DFT results

When an O atom (neighbours Ga at 1.89 Å (which has 4 O), Ga at 1.92 Å (5 O), Ga at 2.07 Å (4 O); 2.68 Å from the defect) at an O vacancy with one H 3.3 Å away (charge 0; as H on metal; the missing O was bonded to 3 Ga; the metals nearest to the vacant site are Ga at 1.4 Å, Ga at 1.8 Å, Ga at 2.2 Å, Ga at 3.2 Å and Ga at 3.6 Å) in amorphous In-Ga oxide (In:Ga = 1:5) is calculated with r²SCAN (remark: not checked against measurements; a learned potential made the glass; this form is never the stable one in HSE06), the oxygen-17 isotropic hyperfine coupling (HFC) is -79.0 MHz, the smallest-magnitude principal value of the ¹⁷O hyperfine tensor is -69.0 MHz, the principal ¹⁷O HFCC (middle in magnitude) is -69.0 MHz and the ¹⁷O hyperfine principal value (largest in magnitude) is -100 MHz. We ran r²SCAN on an O atom (neighbours Ga at 1.87 Å (which has 4 O), Ga at 1.97 Å (4 O), In at 2.29 Å (5 O), In at 2.54 Å (6 O); 3.96 Å from the defect) at an O vacancy holding one H (charge 0; as H on metal; the missing O was bonded to 3 In and 1 Ga; nearest metals Ga at 1.7 Å, In at 2.2 Å, In at 2.7 Å, In at 2.8 Å and Ga at 3.5 Å) in amorphous In-Ga oxide (In:Ga = 1:1) (remark: not checked against measurements; a learned potential made the glass; this form is never the stable one in HSE06) and found that its oxygen-17 isotropic hyperfine coupling (HFC) is -76.0 MHz, its smallest-magnitude principal value of the ¹⁷O hyperfine tensor is -63.0 MHz, its principal ¹⁷O HFCC (middle in magnitude) is -63.0 MHz and its ¹⁷O hyperfine principal value (largest in magnitude) is -102 MHz. We ran LAK on r2SCAN geometries on an O atom (neighbours Ga at 1.83 Å (which has 4 O), Ga at 1.88 Å (3 O), Zn at 2.00 Å (4 O); 3.03 Å from the defect) at an O vacancy holding one H (charge 0; as H on metal; the missing O was bonded to 1 In and 2 Ga; nearest metals Ga at 1.7 Å, In at 2.2 Å, Ga at 2.8 Å, Ga at 2.8 Å and Ga at 3.3 Å) in a-In–Ga–Zn–O with cation ratio In:Ga:Zn = 1:3:2 (remark: not checked against measurements; a learned potential made the glass; this form is never the stable one in HSE06) and found that its oxygen-17 isotropic hyperfine coupling (HFC) is -72.5 MHz, its smallest-magnitude principal value of the ¹⁷O hyperfine tensor is -60.6 MHz, its principal ¹⁷O HFCC (middle in magnitude) is -61.0 MHz and its ¹⁷O hyperfine principal value (largest in magnitude) is -95.9 MHz. When an O atom (neighbours Ga at 1.85 Å (which has 5 O), Zn at 2.06 Å (5 O), In at 2.11 Å (4 O), In at 2.20 Å (6 O); 3.53 Å from the defect) at an O vacancy holding one H (charge 0; as H on metal; the missing O was bonded to 3 In; nearest metals In at 2.0 Å, In at 2.1 Å, In at 2.1 Å, Ga at 3.5 Å and In at 3.8 Å) in a-In–Ga–Zn–O with cation ratio In:Ga:Zn = 3:1:1 is calculated with HSE06 on r2SCAN geometries (remark: not checked against measurements; a learned potential made the glass; it may ionize in a larger cell; this form is never the stable one in HSE06), the oxygen-17 isotropic hyperfine coupling (HFC) is -112 MHz, the smallest-magnitude principal value of the ¹⁷O hyperfine tensor is -96.0 MHz, the principal ¹⁷O HFCC (middle in magnitude) is -97.0 MHz and the ¹⁷O hyperfine principal value (largest in magnitude) is -143 MHz. We ran HSE06 on r2SCAN geometries on an O atom (neighbours Ga at 1.88 Å (which has 3 O), Zn at 1.95 Å (4 O), Zn at 2.01 Å (4 O), Zn at 2.17 Å (4 O); 3.53 Å from the defect) at an O vacancy holding one H (charge 0; as H on metal; the missing O was bonded to 2 Ga and 1 Zn; nearest metals Zn at 1.6 Å, Ga at 1.9 Å, Ga at 2.1 Å, Zn at 3.1 Å and Zn at 3.5 Å) in non-crystalline Ga-Zn oxide of metal composition Ga:Zn = 1:2 (remark: not checked against measurements; a learned potential made the glass; this form is never the stable one in HSE06) and found that its oxygen-17 isotropic hyperfine coupling (HFC) is -56.3 MHz, its smallest-magnitude principal value of the ¹⁷O hyperfine tensor is -40.6 MHz, its principal ¹⁷O HFCC (middle in magnitude) is -41.1 MHz and its ¹⁷O hyperfine principal value (largest in magnitude) is -87.2 MHz. When an O atom (neighbours Ga at 1.90 Å (which has 4 O), Zn at 1.99 Å (3 O), Zn at 2.12 Å (4 O), Ga at 2.34 Å (4 O); 2.42 Å from the defect) at an O vacancy (charge +1; the missing O was bonded to 2 Ga and 1 Zn; nearest metals Ga at 1.7 Å, Zn at 1.7 Å, Ga at 2.9 Å, Ga at 3.1 Å and Ga at 3.3 Å) in a-In–Ga–Zn–O with cation ratio In:Ga:Zn = 1:4:1 is calculated with LAK on r2SCAN geometries (remark: not checked against measurements; a learned potential made the glass; this form is never the stable one in HSE06), the oxygen-17 isotropic hyperfine coupling (HFC) is -156 MHz, the smallest-magnitude principal value of the ¹⁷O hyperfine tensor is -134 MHz, the principal ¹⁷O HFCC (middle in magnitude) is -135 MHz and the ¹⁷O hyperfine principal value (largest in magnitude) is -199 MHz. We ran LAK on r2SCAN geometries on an O atom (neighbours Ga at 1.82 Å (which has 4 O), Ga at 1.86 Å (3 O), Zn at 1.97 Å (4 O); 3.42 Å from the defect) at an O vacancy with one H 2.2 Å away (charge 0; as H on metal; the missing O was bonded to 2 Ga and 1 Zn; the metals nearest to the vacant site are Ga at 1.9 Å, Zn at 2.5 Å, Ga at 2.7 Å, Zn at 3.1 Å and Zn at 3.2 Å) in a-In–Ga–Zn–O with cation ratio In:Ga:Zn = 1:1:2 (remark: not checked against measurements; a learned potential made the glass; this form is never the stable one in HSE06) and found that its oxygen-17 isotropic hyperfine coupling (HFC) is -70.9 MHz, its smallest-magnitude principal value of the ¹⁷O hyperfine tensor is -58.6 MHz, its principal ¹⁷O HFCC (middle in magnitude) is -58.9 MHz and its ¹⁷O hyperfine principal value (largest in magnitude) is -95.2 MHz. We ran r²SCAN on an O atom (neighbours Ga at 1.87 Å (which has 5 O), Ga at 1.90 Å (5 O), Ga at 2.09 Å (4 O), Ga at 2.11 Å (5 O); 2.28 Å from the defect) at an O vacancy holding one H (charge 0; as H on metal; the missing O was bonded to 3 Ga; nearest metals Ga at 1.6 Å, Ga at 1.8 Å, Ga at 2.3 Å, Ga at 3.3 Å and Ga at 3.7 Å) in amorphous Ga2O3 (remark: not checked against measurements; a learned potential made the glass; this form is never the stable one in HSE06) and found that its oxygen-17 isotropic hyperfine coupling (HFC) is -120 MHz, its smallest-magnitude principal value of the ¹⁷O hyperfine tensor is -108 MHz, its principal ¹⁷O HFCC (middle in magnitude) is -108 MHz and its ¹⁷O hyperfine principal value (largest in magnitude) is -143 MHz. When an O atom (neighbours In at 2.12 Å (which has 6 O), In at 2.14 Å (3 O), Zn at 2.15 Å (4 O), In at 2.20 Å (5 O); 2.47 Å from the defect) at an O vacancy with one H 3.6 Å away (charge 0; as H on metal; the missing O was bonded to 3 In; the metals nearest to the vacant site are In at 2.0 Å, In at 2.0 Å, In at 2.7 Å, In at 3.4 Å and In at 3.5 Å) in non-crystalline In-Zn oxide of metal composition In:Zn = 2:1 is calculated with HSE06 on r2SCAN geometries (remark: not checked against measurements; a learned potential made the glass; it may ionize in a larger cell; this form is never the stable one in HSE06), the oxygen-17 isotropic hyperfine coupling (HFC) is -28.9 MHz, the smallest-magnitude principal value of the ¹⁷O hyperfine tensor is -21.4 MHz, the principal ¹⁷O HFCC (middle in magnitude) is -21.6 MHz and the ¹⁷O hyperfine principal value (largest in magnitude) is -43.9 MHz. When an O atom (neighbours Ga at 1.83 Å (which has 3 O), In at 2.13 Å (5 O), In at 2.13 Å (6 O); 2.98 Å from the defect) at an O vacancy with one H 3.9 Å away (charge 0; as H on metal; the missing O was bonded to 1 In and 2 Ga; the metals nearest to the vacant site are Ga at 1.4 Å, In at 2.2 Å, In at 2.5 Å, In at 2.6 Å and In at 3.6 Å) in non-crystalline In-Ga oxide of metal composition In:Ga = 3:1 is calculated with HSE06 on r2SCAN geometries (remark: not checked against measurements; a learned potential made the glass; this form is never the stable one in HSE06), the oxygen-17 isotropic hyperfine coupling (HFC) is -38.9 MHz, the smallest-magnitude principal value of the ¹⁷O hyperfine tensor is -27.1 MHz, the principal ¹⁷O HFCC (middle in magnitude) is -27.4 MHz and the ¹⁷O hyperfine principal value (largest in magnitude) is -62.1 MHz. We ran r²SCAN on an O atom (neighbours Ga at 1.84 Å (which has 4 O), Zn at 1.97 Å (4 O), Zn at 2.02 Å (3 O), Zn at 2.18 Å (4 O); 2.63 Å from the defect) at an O vacancy holding one H (charge 0; as H on metal; the missing O was bonded to 1 Ga and 3 Zn; nearest metals Zn at 1.7 Å, Zn at 2.0 Å, Ga at 2.2 Å, Zn at 2.7 Å and Zn at 3.0 Å) in non-crystalline Ga-Zn oxide of metal composition Ga:Zn = 1:1 (remark: not checked against measurements; a learned potential made the glass; it may ionize in a larger cell; this form is never the stable one in HSE06) and found that its oxygen-17 isotropic hyperfine coupling (HFC) is -94.0 MHz, its smallest-magnitude principal value of the ¹⁷O hyperfine tensor is -86.0 MHz, its principal ¹⁷O HFCC (middle in magnitude) is -86.0 MHz and its ¹⁷O hyperfine principal value (largest in magnitude) is -110 MHz. When an O atom (neighbours In at 2.06 Å (which has 4 O), In at 2.12 Å (5 O), In at 2.15 Å (6 O); 2.56 Å from the defect) at an O vacancy with one H 2.3 Å away (charge 0; as H on metal; the missing O was bonded to 3 In; the metals nearest to the vacant site are In at 1.9 Å, In at 2.1 Å, In at 2.2 Å, In at 2.9 Å and In at 3.3 Å) in non-crystalline In-Zn oxide of metal composition In:Zn = 5:1 is calculated with HSE06 on r2SCAN geometries (remark: not checked against measurements; a learned potential made the glass; it may ionize in a larger cell; this form is never the stable one in HSE06), the oxygen-17 isotropic hyperfine coupling (HFC) is -70.0 MHz, the smallest-magnitude principal value of the ¹⁷O hyperfine tensor is -54.0 MHz, the principal ¹⁷O HFCC (middle in magnitude) is -54.0 MHz and the ¹⁷O hyperfine principal value (largest in magnitude) is -103 MHz.